First-principles data

Q: What does r²SCAN give for the (10-11) surface plane of sodium titanium oxide Na6Ti7O14 in R-3?
A: The surface energy σ is 1.1 J m-2.

Task: estimate the r²SCAN result for the (10-10) surface plane of nickel beryllium silicide Ni2Be3Si in P3m1 (spin-unpolarized).
Answer: surface energy σ 1.9 J m-2

Q: What does r²SCAN give for the (1-20) surface plane of calcium mercury oxide Ca9Hg11O20 in P-1?
A: The surface energy σ is 0.8 J m-2.

Task: estimate the r²SCAN result for the (11-20) surface of CaTiSiF2 in P3m1.
Answer: surface energy σ 0.5 J m-2

Task: estimate the r2SCAN+rVV10 result for the (01-12) surface of LaBi2Te4I in P3m1.
Answer: surface energy σ 0.5 J m-2

Q: What does r2SCAN+rVV10 give for the YPSe4 (001) surface in P-1?
A: The surface energy σ is 0.1 J m-2.

Task: estimate the r²SCAN result for the (210) surface plane of dysprosium lead carbide Dy3PbC in Pm-3m.
Answer: surface energy σ 1.4 J m-2

Q: What does r2SCAN+rVV10 give for the Ag3GeS4 (211) surface in I-42m?
A: The surface energy σ is 0.5 J m-2.

Q: What does r²SCAN give for the (201) surface plane of barium platinum sulfide BaPt2S3 in P41212 (remark: may be polar)?
A: The surface energy σ is 0.9 J m-2.

Task: estimate the r²SCAN result for the perovskite HoGaO3 (100) surface.
Answer: surface energy σ 1.5 J m-2

Q: What does r²SCAN give for the (21-31) surface plane of gadolinium tungsten oxide Gd6WO12 in R-3?
A: The surface energy σ is 0.9 J m-2.

Q: What does r²SCAN give for the (11-20) surface plane of yttrium oxide Y2O3 in R-3c?
A: The surface energy σ is 1.5 J m-2.
Experiment gives Y2O3 (cubic, Ia-3) a mean surface energy of 1.66 J/m² (surface enthalpy).